First-principles data

Formula  Space group  Case  Functional  Result
Kr  P6₃/mmc, No. 194  -  r2SCAN+rVV10  average volume per atom 43.1 Å^3/atom
Ni₂Mn  C2/m, No. 12  uniaxially strained by +1.5% along [010]  N12  DOS near E_F (about ±0.4 eV) 1.200 states/eV per atom; largest atomic spin magnetic moment 2.950 μ_B
Bi₂Hf₆As  P-62m, No. 189  -  HISS+SOC  DOS near E_F (about ±0.2 eV) 0.474 states/eV per atom
Ga₆AsBi₅  C222, No. 21  -  PET-MAD-S 1.6 (machine-learned potential)  enthalpy of formation -0.07 eV/atom